Compound & Symmetry & Case & Theory & Remark & Result \\
\hline
amorphous SiO₂ with a free OH density of 1.4 nm⁻² & - & etch step (*O)2Si(OH)2 + H2O(g) → (*O)Si(OH)3 + *OH (H2O breaking the Si-O back bond, with a neighbouring group of the surface as the proton's relay; once the site has reacted with 1 H2O), Si site with initial Si-O bond lengths of 1.61, 1.62, 1.63 and 1.63 Å, cleavage of the 1.63 Å bond, 1.45 nm² surface cell & RPBE//r2SCAN+rVV10 & r2SCAN+rVV10 missed its lab check on barriers; one patch of a glass that a learned potential made; one site of one small amorphous model; the surface is metastable, as it has a lower form & activation energy from the adsorbed state 2.15 eV; transition state energy E_TS referenced to the free reactants 2.14 eV; reverse activation barrier 1.90 eV \\
beta-gallium oxide & C2/m, #12 & complex of a Be substitutional on Ga and a H interstitial defect, charge +1, spin 1/2, on the Ga site with 4 O at a mean 1.84 Å, about C1 symmetry, nucleus: Ga with 4 O at 1.81 to 1.93 Å, 1.93 Å from the atom with the most spin & DD-PBE0 on HSE06 geometries & the isotropic part lacks core polarization & isotropic hf interaction constant a of ⁶⁹Ga -66.3 MHz; anisotropic part (A∥ − a_iso)/2 of the ⁶⁹Ga hyperfine interaction -1.20 MHz \\
second intermediate in the aqueous cleavage of the Si-H bond of SiF3-H by water (helped by NH3) & - & 3 further explicit waters, etchant at 1 mol/L, associative path; at this point: adduct & B3LYP-D4/C-PCM & - & d(Si–H) for the bond to the leaving group 1.493 Å \\
3C-SiC(001)-2x1, H-covered except at the site & - & reaction SiH3* → SiH2* + H* (decomposition of an adsorbed fragment; the group's H moves to a surface Si atom that is bonded to its site) at the two atoms of one dimer (Si-SiH3 and bare Si), 1.52 nm² simulation cell & ωB97M-V//r2SCAN+rVV10 & r2SCAN+rVV10 missed its lab check on barriers & activation energy 1.30 eV; barrier for the reverse reaction 1.27 eV \\